Computed values

r2SCAN+rVV10 predicts that a single ruthenium adatom on copper (111) subjected to 3% in-plane biaxial compression has a distance to the nearest Cu atom (at the easiest hop's saddle) of 2.42 Å, a height above the clean surface's outermost atom (at the easiest hop's saddle) of 1.91 Å, a Bader charge (at the easiest hop's saddle) of 0.14 e and a magnitude of its Hirshfeld spin moment (at the easiest hop's saddle) of 2.60 μB.